Simulation summary

When the (10-10) facet of Y3RhGa3Si2 (space group P-62m) (thickness t = 17.7 Å) is calculated with r²SCAN, the density of states within about 0.2 eV of the Fermi level is 0.330 states/eV per atom.

When the (11-20) facet of AgNiS2 (space group P63/mmc) (thickness t = 8.3 Å) is calculated with SG4, the density of states within about 0.2 eV of the Fermi level is 0.528 states/eV per atom.

We ran HSE12s on Ta5Mo4Ni (space group P4/mmm) and found that its density of states within about 0.2 eV of the Fermi level is 0.570 states/eV per atom.

We ran BEEF-vdW on Sr3Zn2Sn2 (space group Immm) and found that its density of states within about 0.2 eV of the Fermi level is 0.454 states/eV per atom.

We ran r²SCAN on a (110) film of TiMoC (about 8 Å thick) and found that its density of states within about 0.2 eV of the Fermi level is 0.595 states/eV per atom.

We ran r²SCAN on the (110) facet of TiCoNiZn (space group F-43m) (thickness t = 6.1 Å) and found that its density of states within about 0.2 eV of the Fermi level is 0.818 states/eV per atom.

When the (11-20) surface of TaNb3C2N2 (space group P-6m2) (6.0 Å film) is calculated with optB88-vdW, the density of states within about 0.2 eV of the Fermi level is 0.580 states/eV per atom.

When the (0001) facet of La8Ir3 (space group R-3) (thickness t = 12.2 Å) is calculated with r²SCAN, the density of states within about 0.2 eV of the Fermi level is 1.223 states/eV per atom.